First-principles data

the gas-phase reaction SiMe3(NHEt) → SiMe3(NH2) + C2H4 was studied in ωB97M-V//PBE0-D3(BJ) (remark: not checked against measurements), where its activation enthalpy at 298 K (one step) equals 284.3 kJ/mol, its Gibbs energy of activation at 298 K and 1 bar (one step) equals 286 kJ/mol, its Gibbs energy of activation at 500 K and 1 bar (one step) equals 287 kJ/mol and its Gibbs energy of activation at 700 K and 1 bar (one step) equals 288 kJ/mol.

the gas-phase reaction Ru(C6H6) + Si(OH)(NH2)3 → RuH(OSi(NH2)3)(C6H6) (second reactant: a molecular model of a silanol on nitride; surface modeled: silicon nitride) was studied in PW6B95-D3(BJ)//ωB97X-D3(BJ) (ωB97X-V for some structures) (remark: not checked against measurements; another of the model's groups binds in the highest saddle, which may lie too low), where its activation enthalpy at 298 K (from separated reactants, triplet path) equals 2.2 kJ/mol.

the exchange reaction In(CH3)3(g) + SiH2Cl2(g) → In(CH3)2Cl(g) + SiH2ClCH3(g) was studied in ωB97M-V//ωB97X-D3(BJ) (remark: not checked against measurements), where its activation enthalpy at 298 K (from separated reactants, singlet path) equals 69.4 kJ/mol.

the gas-phase reaction SnCl3(OiPr) → SnHCl3 + Me2CO was studied in PBE0-D3(BJ) (remark: not checked against measurements), where its activation enthalpy at 298 K (one step) equals 176.3 kJ/mol and its activation entropy at 298 K and 1 bar (one step) equals -9 J/(mol K).

the gas-phase reaction Zr(NEtMe)(OMe)3 → ZrH(OMe)3 + MeN=CHMe was studied in r2SCAN-D4//PBE0-D3(BJ) (remark: not checked against measurements; the saddle lies below the separated products), where its activation enthalpy at 298 K (one step) equals 151.2 kJ/mol.

Within r2SCAN-D4//PBE0-D3(BJ), the gas-phase reaction Mo(Me-amd)3 + NH3 → Mo(NH2)(Me-amd)2 + HMe-amd (Me-amd: N,N'-dimethylacetamidinato) (remark: not checked against measurements; the saddle lies below the separated products; the reactants first form a complex; the barrier from the reactants' complex may be much higher) is found to have an activation enthalpy at 298 K (one step, from separated reactants) of -25.3 kJ/mol.

Within ωB97M-V//PBE0-D3(BJ), the gas-phase reaction GeMe3(NEt2) → GeHMe3 + EtN=CHMe (remark: not checked against measurements) is found to have an activation enthalpy at 298 K (one step) of 311.1 kJ/mol, a Gibbs energy of activation at 298 K and 1 bar (one step) of 312 kJ/mol, a Gibbs energy of activation at 500 K and 1 bar (one step) of 312 kJ/mol and a Gibbs energy of activation at 700 K and 1 bar (one step) of 312 kJ/mol.

the gas-phase reaction Ru(CH2CHCH2)2(cod) → RuH(CH2CHCH2)(cod) + CH2CCH2 (cod: 1,5-cyclooctadiene) was studied in CCSD(T)//ωB97M-V (remark: the same calculation in ωB97M-V missed its lab check on main-group barriers; the saddle lies below the separated products; a bond opens before this saddle, over an unknown barrier), where its activation enthalpy at 298 K (one step) equals 141.4 kJ/mol.

Within ωB97M-V//PBE0-D3(BJ), the gas-phase reaction Ti(NEtMe)4 + HF → TiF(NEtMe)3 + HNEtMe (remark: not checked against measurements; the reactants first form a complex; the barrier from the reactants' complex may be much higher) is found to have an activation enthalpy at 298 K (one step, from separated reactants) of -39.8 kJ/mol, a Gibbs energy of activation at 298 K and 1 bar (one step, from separated reactants) of 11 kJ/mol, a Gibbs energy of activation at 500 K and 1 bar (one step, from separated reactants) of 45 kJ/mol and a Gibbs energy of activation at 700 K and 1 bar (one step, from separated reactants) of 79 kJ/mol.

the gas-phase reaction IrCl3 + NH3 → IrCl2(NH2) + HCl was studied in ωB97M-V//PBE0-D3(BJ) in PySCF (remark: not checked against measurements; the products need a change of spin; the barrier from the reactants' complex may be much higher), where its activation enthalpy at 298 K (one step, from separated reactants) equals 1.7 kJ/mol.

the gas-phase reaction Ag(OMe) → AgH + HCHO was studied in PBE0-D3(BJ) (remark: not checked against measurements), where its activation enthalpy at 298 K (one step) equals 110.3 kJ/mol and its activation entropy at 298 K and 1 bar (one step) equals 1 J/(mol K).

Within ωB97M(2)//PBE0-D3(BJ), the gas-phase reaction InH2(NHMe) → InH + MeNH2 (remark: not checked against measurements) is found to have an activation enthalpy at 298 K (one step) of 206.8 kJ/mol.

the gas-phase reaction BH2(OiPr) → BH + iPrOH was studied in CCSD(T)//PBE0-D3(BJ) (remark: not checked against measurements; the saddle lies below the separated products), where its activation enthalpy at 298 K (one step) equals 454.5 kJ/mol.

Within PBE0-D3(BJ)//ωB97X-D3(BJ), the gas-phase reaction WF6 + Si(CH3)(OSiH3)3 → W(CH3)F5 + SiF(OSiH3)3 (second reactant: a molecular model of a methyl; surface modeled: a low-k organosilicate) (remark: not checked against measurements) is found to have an activation enthalpy at 298 K (from separated reactants, singlet path) of 216.4 kJ/mol.

Within PBE0-D3(BJ), the gas-phase reaction SiH3(vinyl) → SiH2 + C2H4 (remark: not checked against measurements) is found to have an activation enthalpy at 298 K (one step) of 261.1 kJ/mol and an activation entropy at 298 K and 1 bar (one step) of 4 J/(mol K).

Within ωB97M-V//PBE0-D3(BJ), the gas-phase reaction PdCp(allyl) + HF → PdCpF + propene (remark: not checked against measurements; the saddle lies below the separated products; the products need a change of spin; the barrier from the reactants' complex may be much higher) is found to have an activation enthalpy at 298 K (one step, from separated reactants) of 82.9 kJ/mol, a Gibbs energy of activation at 298 K and 1 bar (one step, from separated reactants) of 123 kJ/mol, a Gibbs energy of activation at 500 K and 1 bar (one step, from separated reactants) of 152 kJ/mol and a Gibbs energy of activation at 700 K and 1 bar (one step, from separated reactants) of 180 kJ/mol.

Within CCSD(T)//PBE0-D3(BJ), the gas-phase reaction Si(nPr)Cl3 + HF → SiFCl3 + C3H8 (remark: not checked against measurements; the barrier from the reactants' complex may be much higher) is found to have an activation enthalpy at 298 K (one step, from separated reactants) of 179.7 kJ/mol.

the gas-phase reaction InH2(NHtBu) → InH2(NH2) + Me2C=CH2 was studied in r2SCAN-D4//PBE0-D3(BJ) (remark: not checked against measurements), where its activation enthalpy at 298 K (one step) equals 259.9 kJ/mol.

Within ωB97M-V//PBE0-D3(BJ), the gas-phase reaction TaF4(OiPr) → TaF4(OH) + propene (remark: not checked against measurements) is found to have an activation enthalpy at 298 K (one step) of 178.1 kJ/mol, a Gibbs energy of activation at 298 K and 1 bar (one step) of 181 kJ/mol, a Gibbs energy of activation at 500 K and 1 bar (one step) of 182 kJ/mol and a Gibbs energy of activation at 700 K and 1 bar (one step) of 182 kJ/mol.

the gas-phase reaction Al(CH3)3 + cyclo[NHSiH2NHSiH2] → Al(NHSiH2NHSiH2CH3)(CH3)2 (second reactant: a molecular model of a silazane ring of two Si; surface modeled: silicon nitride) was studied in PBE0-D3(BJ)//ωB97X-D3(BJ) (remark: not checked against measurements; a structure keeps a stray imaginary mode), where its activation enthalpy at 298 K (from separated reactants, singlet path) equals -41.5 kJ/mol.

the gas-phase reaction CoCp(C2H4)2 + NH3 → Co(NH2)(C2H4)2 + CpH was studied in r2SCAN-D4//ωB97M-V (remark: not checked against measurements; the products need a change of spin; the barrier from the reactants' complex may be much higher), where its activation enthalpy at 298 K (one step, from separated reactants) equals 201.4 kJ/mol.

the gas-phase reaction Hf(N(CH3)2)4 + Si(NH2)4 → Hf(NHSi(NH2)3)(N(CH3)2)3 + HN(CH3)2 (second reactant: a molecular model of an amino group; surface modeled: silicon nitride) was studied in r2SCAN-D4//ωB97X-D3(BJ) (remark: not checked against measurements; another of the model's groups binds in the highest saddle, which may lie too low), where its activation enthalpy at 298 K (from separated reactants, singlet path) equals -33.2 kJ/mol.

the gas-phase reaction Hf(MeCp)2Me(OMe) + HF → Hf(MeCp)2F(OMe) + CH4 was studied in ωB97M-V//PBE0-D3(BJ) (remark: not checked against measurements; the barrier from the reactants' complex may be much higher), where its activation enthalpy at 298 K (one step, from separated reactants) equals 4.4 kJ/mol, its Gibbs energy of activation at 298 K and 1 bar (one step, from separated reactants) equals 52 kJ/mol, its Gibbs energy of activation at 500 K and 1 bar (one step, from separated reactants) equals 83 kJ/mol and its Gibbs energy of activation at 700 K and 1 bar (one step, from separated reactants) equals 114 kJ/mol.

the gas-phase abstraction Co(tmeda)Cl2 + H → Co(CH3N(CH2)CH2CH2N(CH3)CH3)Cl2 + H2 (tmeda: tetramethylethylenediamine) was studied in PW6B95-D3(BJ)//ωB97X-D3(BJ) (remark: the same calculation in ωB97M-V missed its lab check on activation energies; spin-contaminated), where its activation enthalpy at 298 K (from separated reactants, triplet path) equals 48.4 kJ/mol.

Within PBE0-D3(BJ), the gas-phase reaction WCp2H2 + HF → WCp2HF + H2 (remark: not checked against measurements; the barrier from the reactants' complex may be much higher) is found to have an activation enthalpy at 298 K (one step, from separated reactants) of 169.3 kJ/mol and an activation entropy at 298 K and 1 bar (one step, from separated reactants) of -127 J/(mol K).

the gas-phase reaction AsH2(NHMe) → AsH3 + HN=CH2 was studied in PBE0-D3(BJ) (remark: not checked against measurements), where its activation enthalpy at 298 K (one step) equals 258.7 kJ/mol and its activation entropy at 298 K and 1 bar (one step) equals -6 J/(mol K).

the gas-phase reaction SiH2(NHtBu)2 → Si(NHtBu)2 + H2 was studied in ωB97M(2)//PBE0-D3(BJ) (remark: the same calculation in ωB97M-V missed its lab check), where its activation enthalpy at 298 K (one step) equals 300.1 kJ/mol.

Within PW6B95-D3(BJ)//ωB97X-D3(BJ), the gas-phase reaction HfCpCl3 + Si(OH)(OSiH3)3 → HfCp(OH)Cl2 + SiCl(OSiH3)3 (second reactant: a molecular model of a lone silanol; surface modeled: silica) (remark: not checked against measurements; the saddle lies below the separated products; another of the model's groups binds in the highest saddle, which may lie too low) is found to have an activation enthalpy at 298 K (from separated reactants, singlet path) of 12.1 kJ/mol.

the gas-phase reaction cyclo[C(CH2CH3)CH2CH2CH2CH2CH] → cyclo[C(CH2CH3)CHCH2CH2CHCH] + H2 was studied in rev-vdW-DF2//PBE0-D3(BJ) (remark: the same calculation in ωB97M-V missed its lab check on main-group barriers), where its activation enthalpy at 298 K (one step) equals 216.9 kJ/mol.

the gas-phase reaction InMe2(NHtBu) → InMe2(NH2) + Me2C=CH2 was studied in r2SCAN-D4//PBE0-D3(BJ) (remark: not checked against measurements), where its activation enthalpy at 298 K (one step) equals 258.2 kJ/mol.

the gas-phase reaction SnEt4 + H2O → SnEt3(OH) + C2H6 was studied in CCSD(T)//PBE0-D3(BJ) (remark: not checked against measurements; the barrier from the reactants' complex may be much higher), where its activation enthalpy at 298 K (one step, from separated reactants) equals 145.0 kJ/mol.

Within ωB97M-V//PBE0-D3(BJ), the gas-phase reaction TaI5 + HF → TaFI4 + HI (remark: not checked against measurements; the barrier from the reactants' complex may be much higher) is found to have an activation enthalpy at 298 K (one step, from separated reactants) of 3.6 kJ/mol, a Gibbs energy of activation at 298 K and 1 bar (one step, from separated reactants) of 45 kJ/mol, a Gibbs energy of activation at 500 K and 1 bar (one step, from separated reactants) of 74 kJ/mol and a Gibbs energy of activation at 700 K and 1 bar (one step, from separated reactants) of 103 kJ/mol.